Simulation summary

* Ge-Ge bond-breaking attack of H2F3⁻(aq) on the GeH2(GeH3)-GeH3 cluster model of germanium, microsolvated by 3 additional H2O, c(etchant) = 1 mol/L, direct path without an adduct: ωB97M-V/C-PCM//B3LYP-D4 (remark: this method missed its lab check; the change with temperature is unreliable; ωB97M-V's barriers for Ge and SiGe are far above those from measured etch rates) log10 of the pseudo-first-order Eyring rate constant per bond in s⁻¹ at 80 °C and 1 mol/L etchant -13.3
* aqueous cleavage of the Si-P bond of SiH2(OH)-PH2 (a cluster model of phosphorus-doped silicon) by HF, microsolvated by 3 extra waters, 1 mol/L etchant, associative route: LC-ωPBE-D3(BJ)/SMD//B3LYP-D4 (remark: this method missed its lab check; the change with temperature is unreliable) log10 of the pseudo-first-order Eyring rate constant per bond in s⁻¹ at 80 °C and 1 mol/L etchant 3.4
* aqueous oxidation of the Si-As bond of SiH2(OH)-AsH2 (a cluster model of arsenic-doped silicon) by HO2⁻, reactants plus 3 explicit H2O, etchant conc. 1 M, multistep oxidative route: DLPNO-CCSD(T)/CBS//B3LYP-D4 plus ωB97M-V/SMD solvation (remark: this method missed its lab check; the change with temperature is unreliable) log10 of the pseudo-first-order Eyring rate constant per bond in s⁻¹ at 80 °C and 1 mol/L etchant 7.1
* aqueous-phase Si–N bond breaking by HF in silicon nitride modeled by the Si(NHSiH3)2(NH2)-NH2 cluster, microsolvated by 3 extra waters, 1 mol/L etchant, associative route: LC-ωPBE-D3(BJ)/SMD//B3LYP-D4 (remark: this method missed its lab check; the change with temperature is unreliable; ωB97M-V's Si-N barriers are far below those from measured etch rates) log10 of the pseudo-first-order Eyring rate constant per bond in s⁻¹ at 80 °C and 1 mol/L etchant 9.2
* the aqueous oxidation of the Si-Si bond of SiH(SiH3)(OH)-SiH3 (a cluster model of silicon) by H2O2, 3 further explicit waters, etchant at 1 mol/L, one-step oxidation: PBE0-D3(BJ)/SMD//B3LYP-D4 (remark: this method missed its lab check; the change with temperature is unreliable; a lower path may exist) log10 of the pseudo-first-order Eyring rate constant per bond in s⁻¹ at 80 °C and 1 mol/L etchant -2.8
* splitting of the germanium–oxygen bond of GeF3-OSiH3, a cluster mimicking the oxide formed from SiGe, by a water molecule in aqueous solution, 3 additional explicit water molecules, pure water, associative mechanism: r2SCAN-D4/SMD//B3LYP-D4 (remark: this method missed its lab check; the change with temperature is unreliable) log10 k (Eyring, per bond, k in s⁻¹, 80 °C, pure water) 5.7, log10 k (Eyring, per bond, k in s⁻¹, 160 °C, pure water) 7.0
* Ge(OH)3–OGe(OH)3 + H3O⁺(aq) (Ge–O acid hydrolysis, GeO2 cluster model), microsolvated by 3 extra waters, 1 mol/L etchant, associative route: LC-ωPBE-D3(BJ)/SMD//B3LYP-D4 (remark: this method missed its lab check; the change with temperature is unreliable; probably too high, as the hydronium must stay beside the bond) log10 of the pseudo-first-order Eyring rate constant per bond in s⁻¹ at 80 °C and 1 mol/L etchant 2.2, log10 of the pseudo-first-order Eyring rate constant per bond in s⁻¹ at 160 °C and 1 mol/L etchant 2.0
* the aqueous cleavage of the Al-N bond of Al(OH)2(H2O)-NHAl(OH)2(H2O) (a cluster model of AlN) by HBr, 3 further explicit waters, etchant at 1 mol/L, its parts already together, direct path with no adduct: ωB97M-V/C-PCM//B3LYP-D4 (remark: this method missed its lab check; the change with temperature is unreliable; the metal has fewer neighbors than in many solids, so may react far more easily than its film; the metal may hold too few waters; ωB97M-V's barriers on metals are below measured ones; forms with a further bridge, which can be much lower, were left out) decadic logarithm of the Eyring–Polanyi rate per bond in s⁻¹ at 80 °C with the pre-formed etchant complex at 1 mol dm⁻³ 4.5